Computed values

formula, space group, theory, result
AgIn8Bi2, C2/m, r²SCAN, interband ε2 at 0.5 eV 164; interband ε2 at 0.75 eV 115; interband ε2 at 1 eV 73; interband ε2 at 1.25 eV 52; interband ε2 at 1.5 eV 44; interband ε2 at 2 eV 25
Pd7AuSb2, I4/mmm, r²SCAN, interband ε2 at 0.5 eV 90; interband ε2 at 0.75 eV 37; interband ε2 at 1 eV 27; interband ε2 at 1.25 eV 22; interband ε2 at 1.5 eV 17; interband ε2 at 2 eV 15
Pd3Pt3Cu2, Pmmm, r²SCAN, interband ε2 at 3 eV 9.4; interband ε2 at 5 eV 4.2
La2RhSi3, P6/mmm, r²SCAN, interband ε2 at 0.5 eV 35; interband ε2 at 0.75 eV 25; interband ε2 at 1 eV 21; interband ε2 at 1.25 eV 16; interband ε2 at 1.5 eV 19; interband ε2 at 2 eV 18